First-principles data

r2SCAN+rVV10 predicts that the reaction CH2* → CH* + H* (decomposition of an adsorbed fragment; the group's H moves to a surface Si atom that is two bonds from its site) bridging the two atoms of one dimer (Si and Si) on otherwise clean Si(001)-2×1 (2.36 nm² cell) has a length of the new H-Si bond in the product of 1.49 Å.